Simulation summary

With r2SCAN with HSE06 band edges, we obtain for HfRh$_{3}$ deposited on AlGaAs$_{2}$(110) (remark: this method failed its lab check) an n-type Schottky barrier height of 0.83 eV and a p-type Schottky barrier height of 0.91 eV.